DFT results

Calculations on C4H2N3O4Rb (P2_1/c) with HSE06 hybrid DFT yield a calculated band-gap energy of 5.01 eV.
Calculations on YFeGa2 (Cmmm) with r2SCAN meta-GGA yield a maximum integrated spin magnetization within an atomic sphere of 2.42 μ_B.
With r2SCAN meta-GGA, we obtain for YFeSn3 (Amm2) a Fermi-level density of states g(EF) in the presence of SOC of 0.42 per eV per atom.
Calculations on Y8As3Se4 (C2/m) with r²SCAN+rVV10 yield a mean energy of the filled selenium 4p states measured from the Fermi level of -5.02 eV.
With r2SCAN meta-GGA, we obtain for La4Rh7Bi6 (Im-3m) a Bi quadrupolar coupling constant CQ (absolute value) of 285 MHz and a highest Bi NQR frequency of 47.6 MHz.
With r2SCAN meta-GGA, we obtain for CuZnAuO4 (Imma) an electron effective mass m* of 1.30 m₀.
Calculations on CaLaPtZn (Amm2) with r2SCAN meta-GGA yield an unscreened intraband plasma energy of 3.13 eV, a smallest principal value of unscreened ħω_p of 3.00 eV, a lowest bulk plasmon energy of 11.58 eV, a localized surface plasmon resonance quality factor −ε1/ε2 at 633 nm of 0.76, a solar absorptance at zero transmittance of 38 % and a visible light transmission (VLT) through a 10 nm film of 43 %.
Calculations on SrCo2Zn9 (I4_1/amd) with r2SCAN meta-GGA yield a resistivity × MFP, worst axis of 33.1 ×10⁻¹⁶ Ω m².
With r2SCAN meta-GGA, we obtain for CsIrF6 (R-3) an E_form of -2.16 eV per atom.
Calculations on Ba2Mg4Zn3Al (P-4m2) with r2SCAN meta-GGA yield a magnetic polarization J of 0.024 T and a spin polarization at the Fermi level of 5 %.
With r2SCAN meta-GGA, we obtain for HfZr3CN3 (Pm-3m) an elastic constant C11 of 548 GPa, an elastic constant C12 of 117 GPa and an elastic constant C44 of 152 GPa.
Calculations on Ti3V2Sb(PO4)6 (R3) with r²SCAN+U yield an atomic volume of 12.4 Å3/atom.
Calculations on PtRh3Se8 (C2/m) with r²SCAN+rVV10 yield an occupation n_5d per Pt atom of 8.4, a mean energy of the filled platinum 5d states measured from the Fermi level of -3.87 eV, an occupation n_4d per Rh atom of 7.9, a mean energy of the filled rhodium 4d states measured from the Fermi level of -2.50 eV, an occupation n_4p per Se atom of 4.2 and a mean energy of the filled selenium 4p states measured from the Fermi level of -3.31 eV.
With r2SCAN meta-GGA, we obtain for Pd3PtIn4 (R-3m) an occupation n_5p per In atom of 2.1 and a mean energy of the filled indium 5p states measured from the Fermi level of -4.12 eV.
Calculations on CrNbSe5 (P21/m) with r²SCAN+rVV10 yield a volume scaling exponent of the magnetic moment of 0.16 and an incompressibility K of 39.0 GPa.
Calculations on Ir-193 Mossbauer data on NiIrBi6 (C2/m) with r²SCAN+rVV10 yield an Ir isomer shift relative to Ir metal of -0.51 mm/s.
With r²SCAN+U, we obtain for CaPd3V4O12 (R-3) a Ca 3d partial density of states at the Fermi level per eV per Ca atom of 0.009, a Pd 4d partial density of states at the Fermi level per eV per Pd atom of 0.22, a V 3d partial density of states at the Fermi level per eV per V atom of 0.056 and an O 2p partial density of states at the Fermi level per eV per O atom of 0.033.
With r²SCAN+rVV10, we obtain for C33H33Fe3MoO3P3 (R3) a principal EFG component Vzz at the Mo site of -1.16 ×10²¹ V/m², a ηQ(Mo) of 0.00, a Mo quadrupolar coupling constant CQ (absolute value) of 0.619 MHz, a highest Mo NQR frequency of 0.186 MHz, a principal EFG component Vzz at the Fe site of 11.4 ×10²¹ V/m² and a ηQ(Fe) of 0.10.
Calculations on LiBaScS3 (Cmcm) with HSE06 hybrid DFT yield a calculated smallest direct gap of 2.65 eV and a calculated band gap in the presence of spin-orbit coupling of 2.39 eV.
Calculations on Rh4Ir5 (I4/mmm) with r2SCAN meta-GGA yield an average imaginary part of the interband relative permittivity (800–2500 nm) of 74.
Calculations on MgHf3Pd12 (P4/mmm) with r2SCAN meta-GGA yield an average imaginary part of the interband relative permittivity (800–2500 nm) of 13.
With r2SCAN meta-GGA, we obtain for Sc5Rh4Zn (P4/mmm) a real relative permittivity (n² − k²) at 633 nm of -5.6 and an ε″(633 nm) of 11.
Calculations on K2TlVCl6 (P-1) with r²SCAN+U+rVV10 yield a magnetic moment per atom of 0.00 μ_B/atom.
Calculations on Re7B3 (P63mc) with r2SCAN meta-GGA yield an atomic volume of 11.9 Å3/atom.
Calculations on CrFeRh2 (I-4m2) with r2SCAN meta-GGA yield an ε″ (interband, 0.5 eV) of 61, an ε″ (interband, 0.75 eV) of 60, an ε″ (interband, 1 eV) of 55, an ε″ (interband, 1.25 eV) of 43, an ε″ (interband, 1.5 eV) of 41 and an ε″ (interband, 2 eV) of 36.
With r2SCAN meta-GGA, we obtain for Ag6Zn2Al3 (R-3m) a volume-normalised absorption cross-section of a small spherical particle in water over 400–700 nm of 11 μm²/μm³ and a volume-normalised absorption cross-section of a small spherical particle in water over 700–1350 nm of 2.1 μm²/μm³.
Calculations on Fr2BaAm2O7 (I4/mmm) with HSE06 hybrid DFT yield a calculated smallest direct gap of 2.76 eV.
With r2SCAN meta-GGA, we obtain for CaAu4Si2 (Cmmm) a resistivity × MFP, worst axis of 12.4 ×10⁻¹⁶ Ω m².
With r2SCAN meta-GGA, we obtain for MgZnAl3 (P2_1/m) an ε″ (interband, 3 eV) of 8.3 and an ε″ (interband, 5 eV) of 1.7.
With r2SCAN meta-GGA, we obtain for Hf3RhZn2 (P4/mmm) an average Hf Bader charge of 1.28 e, an average Rh Bader charge of -1.75 e and an average Zn Bader charge of -1.05 e.
Calculations on Mn2MoGa (P4/mmm) with r2SCAN meta-GGA yield a principal EFG component Vzz at the Mn site of -1.66 ×10²¹ V/m², a ηQ(Mn) of 0.00, a Mn quadrupolar coupling constant CQ (absolute value) of 13.2 MHz, a highest Mn NQR frequency of 3.96 MHz, a principal EFG component Vzz at the Mo site of 5.70 ×10²¹ V/m² and a ηQ(Mo) of 0.00.
Calculations on Au2In3Sn (R3m) with r2SCAN meta-GGA yield an incompressibility of 69 GPa.